Simulation summary

Q: What does a learned potential, harmonic, on a structure that the potential relaxed and DFT didn't give for Co₂H₆Sr (space group P3̄1m, trigonal)?
A: The lowest optical phonon at Γ (negative if imaginary) by a learned potential is 133 cm⁻¹, the highest phonon at Γ without the LO shift by a learned potential is 1418 cm⁻¹, the lowest phonon among the waves that double the cell (negative if imaginary) by a learned potential is 87 cm⁻¹, the most imaginary phonon (negative, or 0 if there is none) by a learned potential is 0 cm⁻¹, the top of the phonon spectrum by a learned potential is 1431 cm⁻¹ and the mean phonon frequency by a learned potential is 792 cm⁻¹.

Q: What does PET-OMat, harmonic (on a structure that the potential relaxed and DFT didn't) give for Mn₂Pt₅Zn (space group P4/mmm, tetragonal)?
A: The lowest optical phonon at Γ (negative if imaginary) by a learned potential is 44 cm⁻¹, the highest phonon at Γ without the LO shift by a learned potential is 245 cm⁻¹, the lowest phonon among the waves that double the cell (negative if imaginary) by a learned potential is 24 cm⁻¹, the most imaginary phonon (negative, or 0 if there is none) by a learned potential is 0 cm⁻¹, the top of the phonon spectrum by a learned potential is 264 cm⁻¹ and the mean phonon frequency by a learned potential is 134 cm⁻¹.